DFT results

r2SCAN predicts that Co6Ir (Fm-3m) has a net magnetization of 1.73 μ_B/atom. r2SCAN gives tetragonal Ti2VCoZnSi (P4/nmm) a mass per unit volume of 5.93 g/cm3, an E_compound − E_competing phases of 194 meV/atom, a crystal binding energy relative to isolated atoms of 4.49 eV/atom and a total DOS at the Fermi energy of 0.66 per eV per atom. HSE06 gives monoclinic ordered Ba0.375Sr0.125Ca0.5ReO3 (Pm) a mean atomic volume of 17.8 A^3/atom. HSE06 gives In3As5F12 (Cc) a theoretical energy band gap of 2.51 eV. r2SCAN+rVV10 predicts that hexagonal MoNi2P3 (P-6m2) has a theoretical energy band gap of 0.00 eV. r2SCAN+rVV10 gives trigonal Ti3AlP4 (P3m1) a net magnetization of 0.00 μ_B/atom. AFQMC on the volume (with the RPA's size correction) gives monoclinic Lu3MgZrN5 (Cm) a volume from auxiliary-field quantum Monte Carlo of 12.91 A^3/atom, a relative AFQMC correction to the equilibrium volume of 2.4 % and a bulk modulus from auxiliary-field quantum Monte Carlo of 189 GPa. PBEsol predicts that the (0 0 1) orthorhombic MnFe2B surface (Pnma) has an E_vac − EF of 4.29 eV. PBEsol+DMFT at 600 K with a fixed double counting gives VFe (I4/mcm) (double counting: fixed, bands: pbesol, kelvin: 600) a relative DMFT spectral weight of the magnetic ions at the poorer gap edge (taken as 0 for no gap or a gap set by a wide band) of 0.00 %. r2SCAN+rVV10 predicts that rhombohedral CrZr2AsSe4 (R-3m) has a mean atomic volume of 23.6 A^3/atom. r2SCAN gives Ti4GaB6 (P-6m2) an incompressibility of 209 GPa. r2SCAN gives the (1 2 1) orthorhombic CoNiB surface (Ima2) a γ_surf of 2.46 J/m2.